Computed values

Task: estimate the HISS result for La<sub>4</sub>As<sub>2</sub>TeS [Imma, orthorhombic].
Answer: theoretical electronic band gap 0.00 eV

Task: estimate the HISS result for Mo3MnRu2 [P4/mmm].
Answer: theoretical electronic band gap 0.00 eV

Q: What does HISS give for the (100) Zr<sub>2</sub>PdSi<sub>2</sub> surface [Immm, orthorhombic] (7.6 Å thin film)?
A: The theoretical electronic band gap is 0.00 eV.

Q: What does PBEsol+DMFT give for Nb<sub>4</sub>WAl [C2/m, monoclinic]?
A: The theoretical electronic band gap is 0.00 eV.

Task: estimate the r2SCAN+D3(BJ) result for NbMoSe<sub>4</sub> [Pmma, orthorhombic].
Answer: theoretical electronic band gap 0.00 eV

Q: What does HSE06@PBE give for ordered CdS<sub>0.5</sub>Se<sub>0.5</sub> [P3m1, trigonal]?
A: The theoretical electronic band gap is 1.54 eV.

Task: estimate the HSE06 result for a (001) slab of barite (barium sulphate) (3.6 Å thin film).
Answer: theoretical electronic band gap 5.91 eV

Task: estimate the rMS-RPBEl result for Ga<sub>3</sub>Al<sub>2</sub>NP<sub>4</sub> [Cm, monoclinic].
Answer: theoretical electronic band gap 1.09 eV

Q: What does AM05 give for the (101) surface of Au2Cu3 [I4/mmm] (9.0 Å film)?
A: The theoretical electronic band gap is 0.00 eV.

Task: estimate the HISS result for the (010) CdHg<sub>4</sub>SeTe<sub>4</sub> surface [Imm2, orthorhombic] (9.1 Å thin film).
Answer: theoretical electronic band gap 1.54 eV

Task: estimate the N12-SX result for a two-dimensional crystal of ordered Hf<sub>0.75</sub>Zr<sub>0.25</sub>S<sub>2</sub> [R-3m, rhombohedral] (1L nanosheet).
Answer: theoretical electronic band gap 2.15 eV

Task: estimate the LDA result for the (100) BeCu<sub>2</sub>Br<sub>4</sub> surface [I-42m, tetragonal] (5.6 Å thin film).
Answer: theoretical electronic band gap 2.36 eV